First-principles data

According to r2SCAN, Mg4Ag6InHg (P2/m) has a mean interatomic distance between silver and its 14 nearest neighbouring atoms of 3.073 Å. At the r2SCAN level, a neutral O interstitial in Ag2HgO4 (I41/a) (28-atom cell) shows a largest displacement magnitude among host-lattice atoms of 0.726 Å. According to r2SCAN, the (11-20) surface of Pb3Se2Te (P-3m1) (8.8 Å film) has a valence band maximum below the vacuum level of 4.91 eV. At the PBEsol level, a neutral V-on-Ta antisite in TaVPt6 (P4/mmm) (32-atom cell) (remark: doubtful) shows a net magnetic moment of the simulation cell (spin only) of 8.869 μB. According to SevenNet-l3i5 (machine-learned potential), La6PAs5 (C2/m) has a wavenumber of the lowest-lying optical phonon at the Brillouin zone centre (negative if imaginary) of 76.68 cm^-1. According to HSE06, a neutral oxygen vacancy in BiPtBaO6 (P312) (cell size N_atoms = 27) has a density of states within about 0.4 eV of the Fermi energy of 0.443 states/eV per atom. At the PBEsol level, AgCu3 (P4/mmm) shows a density of states within about 0.2 eV of the Fermi energy of 0.300 states/eV per atom. According to PBEsol, a (100)-oriented surface of Zn2MgSrF8 (Cmmm) (10.1-Å-thick slab) has an electron affinity (EA) of 4.64 eV. According to HISS, a (110)-oriented surface of AgAsO3 (C2/m) (4.1-Å-thick slab) has a computed energy gap of 3.94 eV. According to r2SCAN, the (100) surface of TaNb3Ti2C6 (C2/m) (9.3 Å film) has a surface energy of 3.38 J m-2. At the r2SCAN level, tin on the chromium site (next to 4 Cr and 4 Ti) in MnCr2Ti (F-43m) (substituted fraction x = 1/16) shows an a of 5.825 Å, an average of the 8 shortest interatomic distances from the doping site of 2.638 Å and a relative variation of the volume per atom of 2.614 %. At the r2SCAN level, a (001)-oriented surface of InTi8 (I4/mmm) (7.8-Å-thick slab) shows a computed energy gap of 0.00 eV. At the SevenNet-0 (machine-learned potential) level, a neutral aluminum vacancy (next to 8 Al, 3 Mo and 1 Ta) in Al9MoNbTa (Cm) (pure-element reservoirs, 36-atom supercell) shows a formation energy of 1.11 eV. At the PBEsol level, a neutral nitrogen vacancy (site 5 of 6) in GaIn5N6 (Cm) (cell size N_atoms = 36) shows a computed max. energy gap near EF of 0.910 eV and a computed E_gap (HOMO-LUMO) of 0.000 eV. According to HSE06, ordered Zn0.75Cd0.25S (Pm) has a mean interatomic distance between cadmium and its 4 nearest neighbouring atoms of 2.510 Å and a mean interatomic distance between zinc and its 4 nearest neighbouring atoms of 2.365 Å. According to PBEsol, a sheet of HfZrSnS6 has an electron affinity (EA) of 5.89 eV. At the r2SCAN level, PdFe15 (Pm-3m) shows a density of states within about 0.4 eV of the Fermi energy of 0.656 states/eV per atom, a spin polarization near the Fermi level of -60.37 % and a maximum atom-resolved spin moment of 2.869 μB. At the PBEsol level, AlZr5HfSb2 (Amm2) shows a volume of 21.4 Å³ per atom. At the PBEsol level, BaSr5Ti4O14 (Cmmm) shows an electron effective mass of 0.58 m_0. According to TASK, Co2VHfSi2 (Pmn21) has a density of states within about 0.4 eV of the Fermi energy of 0.689 states/eV per atom. At the PBEsol level, the (110) surface of ScZrAl (I4mm) (11.1 Å film) shows a WF of 3.65 eV. According to OFR2, zinc on the indium site (site 2 of 3) in In5Pt (Fmmm) (substituted fraction x = 1/20) has a density of states within about 0.4 eV of the Fermi energy of 0.271 states/eV per atom. At the HSE06 level, the (110) surface of Sc5PdNi4 (P4/mmm) (8.9 Å film) shows a density of states within about 0.2 eV of the Fermi energy of 0.489 states/eV per atom. According to HISS+SOC, an atomically thin sheet of Ga2In2S3Te3 (remark: doubtful) has an electron affinity (EA) of 4.65 eV.